Calculated properties

cubic In2O3, Si–Mg defect pair (Si_In–Mg_In), charge +1, spin 1/2, on the In site with 6 O at a mean 2.18 Å and the In site with 6 O at a mean 2.19 Å, about C1 symmetry, nucleus: In with 6 O at 2.12 to 2.29 Å, 2.24 Å from the atom with the most spin; r2SCAN on HSE06 geometries (remark: a lower, rearranged state exists); quadrupole coupling eQVzz/h of ¹¹⁵In: 150 MHz; net spin on the atom (in its Voronoi cell): -0.005 electrons
InGaZnO4 (P2/m), W on In's site next to Zn on Ga's site, Ga and Zn ordered in rows, charge 0, spin 1, on the In site with 6 O at a mean 2.19 Å, about Cs symmetry, nucleus: In with 6 O at 2.14 to 2.21 Å, 3.32 Å from the atom with the most spin, mean of 2 alike; r2SCAN on HSE06 geometries (remark: sensitive to the k-mesh); quadrupole coupling eQVzz/h of ¹¹⁵In: 149 MHz; net spin on the atom (in its Voronoi cell): 0.024 electrons